Calculated properties

PBE with spin-orbit coupling predicts that C4N4Te4 (space group No. 12) has a valence-band-edge spin splitting Δv (PBE) of 0.000 meV, a PBE Rashba coefficient αR at the VBM of 0.00 eV Å, a CBM spin splitting (PBE) of 0.000 meV, a Rashba parameter at the conduction band minimum (PBE) of 0.00 eV Å and a valence-band valley splitting (PBE) of 0.000 meV.